Computed values

r2SCAN gives a-La$_2$O$_3$-HfO$_2$-Sc$_2$O$_3$ (37.4 mol% HfO$_2$ and 13.8 mol% Sc$_2$O$_3$, balance La$_2$O$_3$) (remark: a learned potential made the glass) a low-frequency dielectric constant of 24.4. r2SCAN gives a-Al$_2$O$_3$-In$_2$O$_3$-SnO$_2$-ZnO (27.9 mol% Al$_2$O$_3$, 19.1 mol% In$_2$O$_3$ and 17.6 mol% ZnO, balance SnO$_2$) (remark: a learned potential made the glass) a low-frequency dielectric constant of 13.1. r2SCAN gives amorphous Ge30Se51Te19 (remark: a learned potential made the glass) a low-frequency dielectric constant of 10.6. r2SCAN gives a-Se$_{87}$Sb$_{13}$ (remark: a learned potential made the glass) a low-frequency dielectric constant of 13.0. r2SCAN predicts that a-Al$_2$O$_3$-TiO$_2$-La$_2$O$_3$ (38.7 mol% TiO$_2$ and 9.7 mol% La$_2$O$_3$, balance Al$_2$O$_3$) (remark: a learned potential made the glass) has a low-frequency dielectric constant of 14.1. r2SCAN gives amorphous Y$_2$O$_3$-doped SiO$_2$ (24.2 mol% Y$_2$O$_3$) (remark: a learned potential made the glass) a low-frequency dielectric constant of 8.80. r2SCAN predicts that amorphous TiO$_2$/La$_2$O$_3$-doped HfO$_2$ (11.5 mol% TiO$_2$ and 4.2 mol% La$_2$O$_3$) (remark: a learned potential made the glass) has a low-frequency dielectric constant of 19.6. r2SCAN predicts that a-Ta$_2$O$_5$-Al$_2$O$_3$ (30 mol% Al$_2$O$_3$, balance Ta$_2$O$_5$) (remark: a learned potential made the glass) has a low-frequency dielectric constant of 13.2. r2SCAN predicts that a-In$_2$O$_3$-Ga$_2$O$_3$-ZnO-SnO$_2$ (24.6 mol% SnO$_2$, 23.9 mol% In$_2$O$_3$ and 21 mol% Ga$_2$O$_3$, balance ZnO) (remark: a learned potential made the glass) has a low-frequency dielectric constant of 13.9. r2SCAN gives a-S$_{55}$Sb$_{38}$As$_7$ (remark: a learned potential made the glass) a low-frequency dielectric constant of 22.0. r2SCAN gives a-Sn$_{0.65}$In$_{0.35}$O$_{1.825}$ (remark: a learned potential made the glass) a low-frequency dielectric constant of 15.7. r2SCAN predicts that amorphous Al$_2$O$_3$/ZrO$_2$-doped HfO$_2$ (12.4 mol% Al$_2$O$_3$ and 9 mol% ZrO$_2$) (remark: a learned potential made the glass) has a low-frequency dielectric constant of 16.3. r2SCAN gives a-In$_2$O$_3$-SnO$_2$-SiO$_2$-ZnO (27 mol% SiO$_2$, 22.7 mol% In$_2$O$_3$ and 13.5 mol% ZnO, balance SnO$_2$) (remark: a learned potential made the glass) a low-frequency dielectric constant of 12.3. r2SCAN gives amorphous WO$_3$-doped HfO$_2$ (22 mol% WO$_3$) (remark: a learned potential made the glass) a low-frequency dielectric constant of 14.8. r2SCAN predicts that a-Al$_2$O$_3$-B$_2$O$_3$ (35 mol% B$_2$O$_3$, balance Al$_2$O$_3$) (remark: a learned potential made the glass) has a low-frequency dielectric constant of 6.78. r2SCAN predicts that a-ZrO$_2$-Al$_2$O$_3$-TiO$_2$ (22 mol% Al$_2$O$_3$ and 11 mol% TiO$_2$, balance ZrO$_2$) (remark: a learned potential made the glass) has a low-frequency dielectric constant of 18.6. r2SCAN predicts that a-HfO$_2$-La$_2$O$_3$-ZrO$_2$ (27.7 mol% ZrO$_2$ and 15.6 mol% La$_2$O$_3$, balance HfO$_2$) (remark: a learned potential made the glass) has a low-frequency dielectric constant of 22.0. r2SCAN gives amorphous La$_2$O$_3$-doped HfO$_2$ (4.2 mol% La$_2$O$_3$) (remark: a learned potential made the glass) a low-frequency dielectric constant of 19.9. r2SCAN gives a-HfO$_2$-ZrO$_2$-SiO$_2$ (32 mol% ZrO$_2$ and 14 mol% SiO$_2$, balance HfO$_2$) (remark: a learned potential made the glass) a low-frequency dielectric constant of 18.1. r2SCAN gives a-Se$_{54}$Sb$_{46}$ (remark: a learned potential made the glass) a low-frequency dielectric constant of 28.4. r2SCAN predicts that a-Se$_{39}$Ge$_{27}$Te$_{24}$S$_{10}$ (remark: a learned potential made the glass) has a low-frequency dielectric constant of 11.4. r2SCAN predicts that a-SiO$_2$-MgO-ZrO$_2$ (28 mol% MgO and 7 mol% ZrO$_2$, balance SiO$_2$) (remark: a learned potential made the glass) has a low-frequency dielectric constant of 6.21. r2SCAN predicts that amorphous Al$_2$O$_3$/B$_2$O$_3$-doped SiO$_2$ (7.2 mol% Al$_2$O$_3$ and 3.3 mol% B$_2$O$_3$) (remark: a learned potential made the glass) has a low-frequency dielectric constant of 4.01. r2SCAN gives a-Al$_2$O$_3$-HfO$_2$-Ta$_2$O$_5$ (40.9 mol% Al$_2$O$_3$ and 10.6 mol% Ta$_2$O$_5$, balance HfO$_2$) (remark: a learned potential made the glass) a low-frequency dielectric constant of 13.0.